Simulation summary

Crystal & Space group & Case & Functional & Remark & Result \\
\hline
beta-Si3N4 & - & C–O complex (C_N–O_i), charge +1, Cs symmetry, local vibrational mode: the 2nd highest of 2, in a phonon gap & r²SCAN & - & fractional contribution of the defect's oxygen atom to the kinetic energy of the mode 0.31; fraction of the mode's kinetic energy on a Si atom 1.63 Å from the defect's O atom 0.30; fractional contribution of the defect's carbon atom to the kinetic energy of the mode 0.26; angle between the c axis and the displacement of the defect O atom 89 degrees \\
0.5 ML O(3-fold hollow)/Mo(110)-(2×1) & - & Cl atom (bonded to Al, and to 2 Mo of the surface) of intact adsorbed AlMe2Cl, coverage 0.89 per nm² & PBEsol ΔSCF on r2SCAN+rVV10 geometries & not checked against measurements; at best metastable, as a reacted form is lower & core-level Cl 2p3/2 binding-energy shift (relative to Cl bonded to Al in gaseous AlMe2Cl, after adding the adsorbate-free surface's work function) -1.01 eV \\
C2H3⁻ formation by electron attachment to gas-phase C2H4 with loss of a neutral hydrogen atom & - & parent molecule: ethylene & r2SCAN-D4//ωB97X-D3(BJ) & not checked against measurements & thermodynamic energy threshold E_thr at 0 K 4.01 eV \\
the gas-phase reaction TeMe(NHMe) → TeMe + NHMe & - & - & PBE0-D3(BJ) & not checked against measurements; spin-orbit coupling is treated only roughly & bond strength as the dissociation enthalpy at T = 298 K 185.7 kJ/mol; molar reaction entropy Δ_rS_m at 298 K and 1 bar 158 J/(mol K) \\
NO on γ-phase TiAl(110) with Al termination & - & 1.37 nm² cell & RPBE//rev-vdW-DF2 & not checked against measurements; at best metastable in rev-vdW-DF2 & mean energy of adsorption per adsorbed species at 4.4 nm⁻² (more negative = stronger binding, zero = unbound) -2.55 eV; mean energy of adsorption per adsorbed species at 9.5 nm⁻² (more negative = stronger binding, zero = unbound) -2.11 eV \\
scandium arsenide Sc3As2 & No. 62 & r2SCAN structure, axes b < a < c & r2SCAN + SOC + Boltzmann transport with a constant relaxation time & the same calculation in r2SCAN missed its lab check on Hall coefficients for a constant mean free path; the mean Hall coefficient's sign depends on the scattering that is assumed; so anisotropic that a polycrystal's value can lie far from the mean & ordinary Hall effect (OHE) coefficient in a weak a-axis magnetic field at 295 K (negative for electrons) -1.23 ×10⁻¹⁰ m³/C; normal Hall coefficient at 295 K (low field along b, negative for n-type conduction) 16.5 ×10⁻¹⁰ m³/C; initial slope dρ_H/dB of the ordinary Hall resistivity at 295 K for B ∥ c (negative if electron-like) -0.402 ×10⁻¹⁰ m³/C; low-field ordinary Hall constant at 295 K, averaged over field directions (positive if hole-like) 4.94 ×10⁻¹⁰ m³/C \\
C & No. 227 & substitutional N solute on the C site at a coherent (111) twin boundary, charge 0, with its carrier, as in a heavily doped crystal & PBEsol on r2SCAN geometries & not checked against measurements & E_seg at the site nearest the fault plane, negative for binding -0.021 eV; segregation energy at the lowest-energy site near the fault (negative = bound) -0.110 eV \\
gas-phase dissociative electron attachment e⁻ + MoEtCl3 → MoEtCl2 + Cl⁻ & - & - & CCSD(T)//ωB97X-D3(BJ) & not checked against measurements & thermodynamic energy threshold E_thr at 0 K 0.21 eV \\
antipolar orthorhombic (Pbca) Hf0.5Zr0.5O2 with Gd on 6.25% of the cation sites and compensating vacancies on 1.56% of the O sites & - & clamped to the polar phase's (001) plane at -3% biaxial strain, in its own lowest orientation, one quasi-random Hf15Zr15Gd2O63 cell & LDA & not checked against measurements & energy relative to the polar orthorhombic Pca2_1 film -84.3 meV per formula unit \\
gas-phase ion-pair formation e⁻ + Ge(CH2SiMe3)Cl3 → GeCl3⁻ + CH2SiMe3⁺ (rearranged) + e⁻ & - & - & r2SCAN-D4//ωB97X-D3(BJ) & not checked against measurements & thermodynamic energy threshold E_thr at 0 K 5.96 eV \\
gaseous WF2(NH2) & - & name: amidodifluorotungsten & ωB97M-V//ωB97X-D3(BJ) & a ground state's spin is unsure & energy of the relaxed cation relative to the cation at the neutral geometry -0.08 eV; energy of the relaxed anion relative to the anion at the neutral geometry -0.31 eV \\
amorphous In-Ga oxide (In:Ga = 3:1) & - & O atom (bonded to 4 In; 3.39 Å from the defect) at an O vacancy (charge 0; the missing O was bonded to 3 In and 1 Ga; nearest metals In at 1.9 Å, In at 2.2 Å, In at 2.5 Å, Ga at 3.1 Å and Ga at 3.5 Å) & HSE06 on r2SCAN geometries & such values missed their lab check; a learned potential made the glass; it may ionize in a larger cell; includes a lasting rearrangement of the glass & C_Q(¹⁷O) -2.17 MHz \\
reaction Rh(CH2CHCHCH2)(Cp)* + O* → Rh(Cp)* + CH2CHCHCH2O* on Rh(111) & - & - & rev-vdW-DF2 & this method puts whole depositions too far uphill & ΔE_rxn (species adsorbed separately) 0.06 eV \\
an O vacancy with added H near the interface of amorphous HfO2 on amorphous In2O3 & - & 1.3 Å into the amorphous In2O3 from interface 1 & HISS & one site in one model; a nearby site is lower; a lower state of another sort isn't counted; a lower structure may be missing; the passivant doesn't stay bonded at the defect; its depth differs with its charge; not checked against measurements & passivation energy with respect to molecular H2 for EF at midgap of amorphous In2O3 (exothermic < 0) -2.17 eV \\
polar o-phase (Pca21) Hf0.5Zr0.5O2 (001) layer between two grounded Si-terminated CoSi2 (001) contacts & - & 6 cation planes thick, ordered alloy, fluorite-type CoSi2 strained to fit the film, abrupt single-domain model, polarization counted from cubic fluorite, at the interface that the polarization points toward & r2SCAN+rVV10 & not checked against measurements; the electrode is strained by up to 5.1% & areal density of O(film)–Si(electrode) contacts 7.6 per nm²; shortest distance from a film oxygen atom to an electrode silicon atom 1.73 Å; average O–Si contact length (O in the film, Si in the electrode) 1.73 Å; areal density of Zr(film)–Si(electrode) contacts 15.1 per nm²; shortest distance from a film zirconium atom to an electrode silicon atom 2.82 Å; average Zr–Si contact length (Zr in the film, Si in the electrode) 2.93 Å \\
H/Si(100)-(2×1) (1 H on each dimer atom) & - & ordered monolayer of the alkene C8H8 (Si-H* + R-CH=CH2 → Si-CH2CH2R*, R = phenyl), 3.38 molecules per nm², 2 per cell & rev-vdW-DF2 & this kind of calculation missed its lab check; such changes were mostly too negative & work function shift ΔΦ on coating (vacuum-level step, excluding band bending) -0.48 eV \\
gaseous SiH2(PH3) & - & name: dihydrido(phosphine)silicon & ωB97X-D3(BJ) & - & zero-point vibrational energy 1.163 eV; harmonic wavenumber of the lowest-frequency vibration 188 cm-1; maximum harmonic wavenumber ν̃_max 2527 cm-1 \\
clean TiN(100) surface & - & reaction RuCp2 → C10H9Ru* + H* (by C-H scission, with the H going to the surface's N; RuCp2 = bis(cyclopentadienyl)ruthenium) at a full inhibitor layer of aniline (bound by aniline → C6H6N* + ½ H2; 4.5 per nm²), 1.78 nm² cell, gas at 10 Pa & transition-state theory on rev-vdW-DF2//r2SCAN+rVV10 & not checked against measurements; from a constrained structure, not a true saddle; its electronic state is in doubt; the final products' energy is unknown; with estimated vibrations & log10 of the site-normalized net reaction rate in s⁻¹ at 150 °C, with competing channels neglected -51.6; log10 of the site-normalized net reaction rate in s⁻¹ at 250 °C, with competing channels neglected -41.7; log10 of the site-normalized net reaction rate in s⁻¹ at 350 °C, with competing channels neglected -34.9 \\
phosphosilicate glass (PSG) with P:Si = 1:8 (Si32P4O74 model) & - & reaction P-O + H2O → P-OH + H-O of one molecule with one P-O bond, at one 1.54 Å bond picked as typical, with the attacked P bonded to 4 O, and the leaving O to 1 P and 1 Si at an angle of 157° to the bond & rev-vdW-DF2 on r2SCAN+rVV10 geometries & barely checked against measurements; the glass is a bond-switching model; probably about 0.2 eV too low, to judge by coupled cluster on molecules; the highest of 2 saddles; the H passes by way of another atom; a higher saddle may lie on the way & transition state energy ETS (referenced to the free gas and pristine glass) 1.16 eV \\
N_O in a-In2O3 & - & at an O site originally bonded to In at 2.10 Å, In at 2.18 Å, In at 2.21 Å, In at 2.22 Å & HISS & a learned potential made the glass; not checked against measurements, and a related check on crystals missed; a single hole may be bound too weakly; one site in one model & (+/0) charge transition level below the CBM 0.36 eV; (0/-) charge transition level below the CBM 0.70 eV; (+/0) charge transition level above the VBM 2.50 eV; (0/-) charge transition level above the VBM 2.15 eV \\
amorphous In-Ga oxide (In:Ga = 1:2) & - & Ga atom (neighbours O at 1.83, 1.90, 2.01, 2.03 and 2.07 Å; nearest metal Ga at 2.98 Å; 2.09 Å from the defect) at an O vacancy (charge +1; the missing O was bonded to 1 In and 3 Ga; nearest metals Ga at 2.1 Å, In at 2.1 Å, Ga at 2.2 Å, Ga at 2.4 Å and Ga at 3.2 Å) & HSE06 on r2SCAN geometries & not checked against measurements; a learned potential made the glass; it may ionize in a larger cell; this method's Ga and In couplings were 30 to 70% too small in two measured radicals; the isotropic part lacks core polarization; this form is never the stable one in HSE06 & A_iso(⁶⁹Ga) 136 MHz; principal value of A(⁶⁹Ga) with the smallest magnitude 130 MHz; intermediate-magnitude ⁶⁹Ga A-tensor principal component 131 MHz; ⁶⁹Ga hyperfine principal value (largest in magnitude) 146 MHz \\
reaction 13/15 Al3Ta(s) + TaBr5(g) → 14/15 Ta2Al(s) + 5/3 AlBr3(g) & - & - & optB88-vdW//rev-vdW-DF2 & this method missed its lab check, putting depositions too far uphill & ΔEel for the reaction -0.70 eV; ΔrG at 200 °C, pi = 1 bar for every gas -1.34 eV; ΔrG at 300 °C, pi = 1 bar for every gas -1.46 eV; ΔrG at 400 °C, pi = 1 bar for every gas -1.59 eV \\
calcium silicide CaSi2 & No. 166 & Ca–vacancy pair on the Si sublattice & r²SCAN & this method missed its lab check on diffusion in compounds; a lower path may exist & migration barrier perpendicular to the c axis 2.69 eV; activation energy for diffusion in the basal plane (formation + migration), stoichiometric crystal at 300 °C 5.49 eV \\
SiHF* → SiF* + H* on the Si-terminated CoSi2(111) surface & - & - & optB88-vdW//rev-vdW-DF2 & the same calculation in rev-vdW-DF2 missed its lab check & reaction barrier measured from the adsorbed reactant 1.04 eV \\
zinc selenide ZnSe & - & Cr at an interstitial site & r2SCAN with HSE06 band edges & a lower state may be missing & zero-phonon energy for electron capture at a centre of charge +2 1.68 eV; relaxation energy E_rel (electron capture, initial charge +2) 0.44 eV; emission linewidth at 300 K for electron capture by the +2 charge state 0.36 eV \\
a free-standing (001) film of 2 cation layers cut from monoclinic (P21/c) HfO2 & - & bare & r2SCAN+rVV10 & not checked against measurements; it may have no barrier to the lower form; only metastable & mean bond distance from O to its 2 nearest-neighbor cations at the surface where the vacuum level is lower 1.99 Å; ⟨q_Bader⟩ of O bound to 2 cations at the lower-E_vac surface -1.23 e; mean bond distance from O to its 3 nearest-neighbor cations at the surface where the vacuum level is lower 2.14 Å; ⟨q_Bader⟩ of O bound to 3 cations at the lower-E_vac surface -1.34 e; mean bond distance from O to its 4 nearest-neighbor cations at the surface where the vacuum level is lower 2.21 Å; ⟨q_Bader⟩ of O bound to 4 cations at the lower-E_vac surface -1.35 e \\
surface reaction AlH2(N(CH3)3)(ads) → AlH2(ads) + N(CH3)3(ads) on Ru(0001) & - & - & r2SCAN+rVV10//rev-vdW-DF2 & this method puts whole depositions too far uphill & ΔE_rxn (species adsorbed separately) 0.61 eV \\
bare Pt(111) slab & - & Mo(CO)6 adsorbed, 1.07 nm² cell & r2SCAN+rVV10 & a lower, reacted state exists; its electronic state is in doubt & adsorption energy of the intact molecule, negative when bound -2.95 eV \\
fluorite-type NbH2 & Fm-3m & r2SCAN structure & HSE06 & - & average Fermi velocity 6.88 ×10⁵ m/s \\
Ce-doped tetragonal HfO2 (P42/nmc) with 6.25% of the cation sites substituted & - & clamped to the polar phase's (001) plane at +2% biaxial strain, in its own lowest orientation, one quasi-random Hf30Ce2O64 cell & r2SCAN+rVV10 & not checked against measurements; the tetragonal cell is distorted, and is tetragonal only on average & mean electronic dielectric constant 4.66 \\
reaction Ti(N(CH3)2)* → Ti(CH3NCH2)* + H* on Si-terminated C54-TiSi2(111) & - & - & RPBE//rev-vdW-DF2 & this method puts whole depositions too far uphill & ΔE_rxn (species adsorbed separately) 0.67 eV \\
reaction NbFCl3(g) + e⁻ → NbCl3(g) + F⁻(g) & - & - & ωB97M-V//ωB97X-D3(BJ) & not checked against measurements & thermodynamic energy threshold E_thr at 0 K 2.21 eV \\